Computed values

With LDA, we obtain for TaW2 (No. 227) a compression modulus of 288 GPa.

With PBEsol, we obtain for Au3Ge (No. 194) a formation energy of 0.05 eV per atom.

Calculations on CaGa2AsPO7 (R3) with AM05 yield a calculated min. direct gap of 3.432 eV.

With rigid-ion Morse (force field), we obtain for BaAl2TiO6 (No. 14) (at 2.5 GPa) an average volume per atom of 12.1 Å³/atom.